At the r2SCAN level, HfTa2WC4 (R3m) (-1% biaxial strain in the (0001) plane) shows an atomic volume of 11.1 A^3/atom.

When PtSc (Pm-3m) is measured, the Debye temperature is 227 K (CsCl type, calorimetric, extrapolated to 0 K). At the SevenNet-0 (machine-learned potential) level, B2 PtSc shows a longitudinal wave velocity of the polycrystalline aggregate of 3.610 km s⁻¹, a transverse sound velocity v<sub>t</sub> of the polycrystalline aggregate of 0.873 km s⁻¹ and a Debye temperature (elastic) of 113.0 K.

At the r2SCAN level, SrV2 (P4332) (remark: not the ground state) shows a net spin moment of 0.74 μ_B/atom.

According to HSE06, SbTaC<sub>2</sub> (No. 160) has a calculated E<sub>g</sub> of 1.13 eV.